Calculations on the gas-phase reaction Mn(EtCp)2 + HF → Mn(EtCp)F + EtCpH with ωB97M-V//PBE0-D3(BJ) (remark: not checked against measurements; a ground state's spin is unsure; the products need a change of spin; the barrier from the reactants' complex may be much higher) yield a one-step enthalpic barrier at 298 K, measured from the isolated reactants of 118.2 kJ/mol, a one-step Gibbs free energy barrier at 298 K and 1 bar relative to the separated reactants of 156 kJ/mol, a one-step Gibbs free energy barrier at 500 K and 1 bar relative to the separated reactants of 183 kJ/mol and a one-step Gibbs free energy barrier at 700 K and 1 bar relative to the separated reactants of 211 kJ/mol.